Calculated properties

- the reaction MoF5* + H* → MoF4* + HF* on Si-terminated Mo3Si(110): rev-vdW-DF2 (remark: this method puts whole depositions too far uphill; a bond is so stretched that an adsorbate may be little more than its pieces) reaction energy with each species adsorbed separately 0.32 eV
- reaction Ta((CH3)3CN)* → Ta* + (CH3)3CN* on N-terminated ε-TaN(10-11): rev-vdW-DF2 (remark: this method puts whole depositions too far uphill) reaction energy with each species adsorbed separately 0.24 eV
- H₂(ads) → 2 H(ads) on Ir(111) with 6.8 preadsorbed I atoms per nm², slab area 1.03 × 10⁻¹⁴ cm² per cell: RPBE//rev-vdW-DF2 (remark: not checked against measurements; an adsorbed state may be short-lived) reaction energy with each species adsorbed separately 0.28 eV
- the reaction Al(C2H5)I* → AlI* + C2H5* on Al-terminated Al3Ti(110): RPBE//rev-vdW-DF2 (remark: this method puts whole depositions too far uphill) reaction energy with each species adsorbed separately 0.37 eV